Simulation summary

We ran r²SCAN on Li4Lu7HfTa4O23N in P1 and found that its rigidity modulus is 67 GPa and its modulus of elasticity is 174 GPa.
We ran r²SCAN on a (021) slab of V5O6 in C2/m and found that its surface formation energy is 1.7 J/m^2.
We ran r²SCAN on CaCuZnMnSe4 in P3m1 and found that its density is 4.89 g/cm3, its decomposition energy (negative if stable) is 41 meV per atom, its cohesive energy E_c is 3.64 eV per atom and its electronic density of states at the Fermi level N(E_F) is 0.11 per eV per atom.
We ran r²SCAN on Cu2ZrGeO6 in C2/m and found that its maximum local magnetic moment is 0.66 μ_B, its magnetization is 0.00 T and its energy advantage of parallel spin alignment over the best alternative arrangement is -22 meV per magnetic atom.
When La12TiCo6 in Cm is calculated with r²SCAN, the ΔE_f is 0.1 eV per atom.
When Cu2CdO4 in Fd-3m is calculated with r²SCAN, the rigidity modulus is 42 GPa and the modulus of elasticity is 116 GPa.
We ran r2SCAN+U on Co3Fe8O14(OH)2 in Cm and found that its calculated energy gap is 1.2 eV.
We ran HSE on Cu10W8O29 in C2/m and found that its calculated energy gap is 1.0 eV.
We ran HSE on CsMgAlF6 in Imma and found that its calculated smallest direct band-gap energy E_g,dir is 9.50 eV.
We ran r²SCAN on YRuO4 in P2/c and found that its maximum local magnetic moment is 1.34 μ_B, its magnetization is 0.00 T and its energy advantage of parallel spin alignment over the best alternative arrangement is -159 meV per magnetic atom.
We ran r2SCAN+U on FeZrO4 in Pc and found that its calculated smallest direct band-gap energy E_g,dir is 1.16 eV.
We ran r2SCAN+rVV10 on CaSnN2 in I-42d and found that its V/N is 16 Å³ per atom.
When Ag2SiO3(O2) in P2_1 is calculated with r²SCAN, the ΔE_f is -1.2 eV per atom.
When FeVO3 in C2/m is calculated with r²SCAN, the total magnetic moment per atom is 0.6 μ_B/atom. Experiment gives FeVO3 (phase not stated) a saturation moment per atom of 0.03 μB (4.2 K, at 11 kG, weak net moment, vibrating coil magnetometer).
We ran the RPA on the spins' coupling (on r2SCAN+U's orbitals) on Al4Mo6O15 in R-3c and found that its E_AFM − E_FM (RPA) is -793 meV per magnetic atom.
When RbCeHgO3 in C2/m is calculated with r²SCAN, the ΔE_f is -2.2 eV per atom.